Simulation summary

When B11 TiAg in P4/nmm is calculated with rMS-RPBEl (remark: doubtful), the density of states within about 0.2 eV of the Fermi level is 0.484 states/eV per atom and the mean Fermi velocity is 2.747 10⁵ m/s. When Li$_{6}$TaBiO$_{8}$ in Fmm2 is calculated with TASK, the theoretical band gap is 3.21 eV.